Calculated properties

Formula & Space group & System & Method & Remark & Result & expt. \\
\hline
(11$\bar{2}$0) SrAl$_{2}$Si$_{2}$ surface & #164 & 6.3 Å slab & PBE+D3 & doubtful: it includes the strain energy of another functional's geometry & specific surface energy 1.0 J/m² & - \\
fcc Pt & - & - & DFT-r2SCAN & doubtful & N(E) within ~0.4 eV of E$_{F}$ 1.474 states/eV per atom & - \\
BaB2S4 & Cc & neutral B interstitial, 28-atom cell & DFT-PBEsol & - & displacement d$_{max}$ of the most displaced host atom 0.658 Å & - \\
4H-CdI$_{2}$ & - & Te$_{\mathrm{I}}$ (site 1 of 2), 1 out of 16 & PBE+D3 & doubtful: it includes the strain energy of another functional's geometry & ΔE$_{sub}$ 2.1 eV & - \\
SnGeSe$_{2}$ & #31 & - & rVV10 & - & heat of formation -0.4 eV per atom & - \\
1T-SnSe$_{2}$ & - & - & DFT-r2SCAN & - & calculated minimum direct band gap 1.220 eV & smallest direct gap 1.97 eV (CdI2 type, single crystal, 77 K, allowed direct transitions, optical absorption edge) \\
Si$_{2}$AsP & - & two-dimensional (2D) nanosheet & DFT-PBE & doubtful & ionization energy 5.6 eV & - \\
half-Heusler ZrPdSn & - & v$_{\mathrm{Sn}}^{0}$, pure-element reservoirs, 24-atom supercell & DFT-r2SCAN & - & E$_{f}$ 4.4 eV & - \\
RuMo3Si8 & Cmmm & neutral Si vacancy (next to 3 Mo, 1 Ru and 4 Si), 24-atom cell, from the pure elements & DFT-PBEsol & - & E$_{f}$ 1.8 eV & - \\
La$_{3}$Ga & #221 & - & DFT-PBE & - & N(E) within ~0.2 eV of E$_{F}$ 1.339 states/eV per atom; ⟨v$_{F}$⟩ 3.141 10⁵ m/s & - \\
LiBr & I4/mmm & S substituting for Br, under +2% of biaxial strain in the (001) plane, 1 in 16 & DFT-PBE & - & total magnetic moment per cell 1 μ_B; max. atomic spin moment m$_{s}$ 0.385 μ_B & - \\
MoSeS & #164 & Bi$_{\mathrm{Mo}}$ (next to 6 S), 8.33% Bi doping & PBE+D3(BJ) & doubtful & total magnetic moment per cell 0.498 μ_B; max. atomic spin moment m$_{s}$ 0.172 μ_B & - \\
SnPtSSe$_{3}$ & #6 & two-dimensional (2D) nanosheet, 1-layer-thick film & vdW-DF-cx & doubtful & ionization energy 5.4 eV & - \\
(110) CoNiAl$_{2}$ surface & #123 & 4.1 Å slab & DFT (LDA) & - & electron work function 4.8 eV & - \\
CsRb & #123 & v$_{\mathrm{Rb}}^{0}$, periodic cell with 32 atoms & DFT (LDA) & - & N(E) within ~0.4 eV of E$_{F}$ 0.956 states/eV per atom & - \\
(100) HfGeO$_{4}$ surface & #119 & 5.7 Å slab & HSE06@PBE & - & E$_{vac}$ − E$_{CBM}$ 3.4 eV & - \\
Cd3SSeTe & Imm2 & (100) surface, 4.4 Å film & PBE0@PBE & - & calculated bandgap 3.1 eV & - \\
HfZrO4 & Pban & Y substituting for Hf, 1 in 4 & mBJ & - & total magnetic moment per cell 1 μ_B; max. atomic spin moment m$_{s}$ 0.110 μ_B & - \\
(11$\bar{2}$0) WP surface & #187 & 6.4 Å slab & DFT-PBEsol & - & N(E) within ~0.2 eV of E$_{F}$ 0.579 states/eV per atom & - \\
(010) anticotunnite Na$_{2}$S surface & - & 4.3 Å slab & DFT (LDA) & doubtful: it includes the strain energy of another functional's geometry & specific surface energy 0.4 J/m² & - \\
(11$\bar{2}$0) LiCl surface & #186 & 7.9 Å slab & PBE+D3(BJ) & doubtful: it includes the strain energy of another functional's geometry & specific surface energy 0.3 J/m² & - \\
Pb$_{4}$Te$_{3}$S & #221 & - & DFT (LDA) & - & bulk elastic modulus 52 GPa & - \\
AlGaP2 & P-4m2 & - & DFT-PBE & - & theoretical density 3.157 g/cm3; average nearest-neighbor distance 2.382 Å; average nearest-neighbor distance around Ga (CN = 4) 2.388 Å; average nearest-neighbor distance around Al (CN = 4) 2.380 Å & - \\
BiBr$_{4}$I$_{2}$In & P1 & nanosheet, 1-layer-thick film & DFT (LDA) & - & ionization energy 6.6 eV & - \\
(010) WMoO$_{4}$ surface & #65 & 7.0 Å slab & DFT-PBEsol & - & electron work function 5.5 eV & - \\
CoNiSi$_{4}$ & #123 & - & PET-MAD-S 1.6 (machine-learned potential) & - & volume 13 Å³/atom & - \\
(10$\bar{1}$0) Li$_{3}$N surface & #191 & 12.5 Å slab & DFT-r2SCAN & doubtful: it includes the strain energy of another functional's geometry & specific surface energy 0.6 J/m² & - \\
MgAg$_{3}$ & - & (111) slab, approximately 7 Å thick, with Cd on the outermost Mg sites & DFT (LDA) & doubtful & N(E) within ~0.2 eV of E$_{F}$ 0.389 states/eV per atom & - \\
Cr3Fe3Ir2 & P-6m2 & Pt substituting for Fe, 1 in 9 & DFT (LDA) & - & unit cell dimension a 5.116 Å; unit-cell edge length c 4.044 Å; average distance from the dopant site to its 12 nearest neighbors 2.571 Å; atomic volume change ΔΩ/Ω$_{0}$ 1.933 % & - \\
(110) zinc blende HgTe surface & - & 7.1 Å slab & DFT-PBE & - & ionization energy 5.0 eV & HgTe (F-43m): ionisation energy 5.5 eV (photoelectric threshold) \\
TaMoS3Se & P3m1 & As substituting for S (site 2 of 3), 8.33% As & DFT (LDA) & doubtful & N(E) within ~0.4 eV of E$_{F}$ 0.452 states/eV per atom & - \\
NaMgAs & P4/nmm & (001) surface, 14.4 Å film & DFT-PBE & - & E$_{vac}$ − E$_{CBM}$ 2.0 eV & - \\